DFT results

- cubic ReTl2Cl6 in Fm-3m: r²SCAN+rVV10 magnetic moment 0.00 μB/atom
- Cs3Rh2O4 in Cmcm: r2SCAN meta-GGA magnetic moment 0.33 μB/atom
- orthorhombic RuZnTlF6 in Imma: r2SCAN meta-GGA magnetic moment 0.00 μB/atom
- tetragonal Sc5CBi2Sb in P4/mmm: r2SCAN meta-GGA magnetic moment 0.14 μB/atom
- rhombohedral Zr4GdLa3O14 in R-3m: r2SCAN meta-GGA magnetic moment 0.32 μB/atom
- monoclinic Ga2Cu3Ti4 in C2/m: r2SCAN meta-GGA magnetic moment 0.00 μB/atom
- triclinic NpPbAg2Br8 in P-1: r²SCAN+U magnetic moment 0.25 μB/atom
- orthorhombic AlZn2Sr6 in Immm: r2SCAN meta-GGA magnetic moment 0.01 μB/atom
- Rb2NaPu3O12 in R-3m: r²SCAN+U magnetic moment 0.06 μB/atom
- Ti5RhSb2 in I4/mcm: r2SCAN meta-GGA magnetic moment 0.00 μB/atom
- rhombohedral PuMn2CsBr8 in R-3: r²SCAN+U+rVV10 magnetic moment 0.00 μB/atom
- rhombohedral Cu3CeCs2F12 in R-3m: r²SCAN+U magnetic moment 0.06 μB/atom
- orthorhombic PuRhBaS3 in Cmcm: r2SCAN meta-GGA magnetic moment 0.00 μB/atom
- perovskite PuCrO3: r²SCAN+U magnetic moment 1.00 μB/atom
- rhombohedral ZrSc2N2 in R-3m: r2SCAN meta-GGA magnetic moment 0.00 μB/atom
- monoclinic C11H13CuNO6 in P21: r²SCAN+rVV10 magnetic moment 0.03 μB/atom
- cubic CoFeTaHf in F-43m: r2SCAN meta-GGA magnetic moment 0.49 μB/atom
- monoclinic V8MgO20 in Pm: r²SCAN+U+rVV10 magnetic moment 0.07 μB/atom
- MnB2 in Pmmn: r2SCAN meta-GGA magnetic moment 0.00 μB/atom [observed: MnB2 (P6/mmm): saturation moment per atom = 0.19 μB (per Mn atom, corrected for Mn3B4 impurity)]
- triclinic NpAgH2Cl8 in P-1: r²SCAN+rVV10 magnetic moment 0.00 μB/atom
- orthorhombic TiYF6 in Immm: r²SCAN+U magnetic moment 0.12 μB/atom
- K6FeS4 in P63mc: r²SCAN+rVV10 magnetic moment 0.00 μB/atom
- tetragonal Ni9CrTi2 in P4/mmm: r2SCAN meta-GGA magnetic moment 0.21 μB/atom
- monoclinic MoCaF6 in C2/m: r²SCAN+U magnetic moment 0.00 μB/atom